Simulation summary

Formula & Space group & Case & Functional & E$_{form}$ [eV/atom] \\
\hline
Zn$_{5}$Ga$_{9}$Ge$_{5}$BN$_{20}$ & I$\bar{4}$ & - & r2SCAN & -0.48 \\
FeScI & F$\bar{4}$3m & spin polarization neglected & r2SCAN & 0.18 \\
CaCu$_{2}$Ga & Pna2$_{1}$ & - & r2SCAN & -0.30 \\
half-Heusler MgAuSn & - & - & r2SCAN+rVV10 & -0.47 \\